Calculated properties

formula  functional  shortest distance across [Å]  interface dipole [eV]
Pnma Ru4Si3(001) on Fm-3m CaS(100)  r²SCAN+rVV10  2.31  1.47
film of NaF(100) on SiO2(001) (P43212)  r²SCAN+rVV10  1.61  -1.41
film of Al(111) on ε-GaSe(0001)  r²SCAN+rVV10  3.25  -0.0218
film of SrPd2(110) on CaZrO3(100)  r²SCAN+rVV10  2.37  0.387
P63/mmc Co(10-11) on P31c Si3N4(10-10)  r²SCAN+rVV10  1.89  0.286
film of FeAl3Si2(110) on Si2N2O(010)  r²SCAN+rVV10  1.86  -0.694
P63/mmc Dy(10-10) on Fm-3m LiF(100)  r²SCAN+rVV10  2.35  1.93
film of WN(10-10) on AlSb(100), lattice match 2  r²SCAN+rVV10  1.91  0.00829
film of V2B3(010) on MgO(100), lattice match 2  r²SCAN+rVV10  2.37  2.33
P63/mmc Ru(10-10) on F-43m InAs(110)  r²SCAN+rVV10  2.38  0.658
film of FeAl3Si2(001) on SrHfO3(010)  r²SCAN+rVV10  1.83  1.12
film of VTc(110) on tetragonal GeO2(100)  r²SCAN+rVV10  1.91  -1.02
film of Al(111) on BaCO3(100)  r²SCAN+rVV10  1.92  1.44
film of tetragonal MoO2(100) on monoclinic ZrO2(110)  r²SCAN+rVV10  1.79  1.84
Pm-3m FeCo(110) on Fm-3m NaCl(100)  r²SCAN+rVV10  2.83  1.51
film of LaPt2(111) on AlN(11-20)  r²SCAN+rVV10  2.37  -1.31